Simulation summary

CuNiRhSn [F$\bar{4}$3m], lattice fixed to that of RhNiCuGa | PBEsol (remark: doubtful) | density of states within about 0.2 eV of the Fermi level 0.531 states/eV per atom | largest spin moment on one atom 0.000 μB
BiOsPd [F$\bar{4}$3m] | r2SCAN | density of states within about 0.2 eV of the Fermi level 0.574 states/eV per atom | mean Fermi velocity 5.854 10⁵ m/s